Calculated properties

According to B2GP-PLYP-D3(BJ)//ωB97X-D3(BJ), the gas-phase dissociative ionization e⁻ + Mo(C2H4)(CO)2 → Mo(CO)2 + C2H4⁺ + 2 e⁻ (remark: not checked against measurements; a ground state's spin is unsure) has a thermochemical threshold at 0 K of 12.37 eV.
At the PBE0-D3(BJ)//ωB97X-D3(BJ) level, the gas-phase dissociative ionization e⁻ + S(OMe)2 → S(OMe) + OCH3⁺ (rearranged) + 2 e⁻ (remark: not checked against measurements) shows a thermochemical threshold at 0 K of 9.93 eV.